Computed values

Cr2AsTe6 [P-31m]
functional: LDA
density of states within about 0.2 eV of the Fermi energy: 0.516 states/eV per atom
spin polarisation of the electronic states near the Fermi level: -0.95 %
maximum spin magnetic moment on a single atom: 2.228 μB

Mn4GaGe3 [R3, no. 146], +3.6% biaxial strain in the (10-10) plane
functional: r²SCAN
density of states within about 0.2 eV of the Fermi energy: 0.470 states/eV per atom
spin polarisation of the electronic states near the Fermi level: -29.53 %
maximum spin magnetic moment on a single atom: 2.756 μB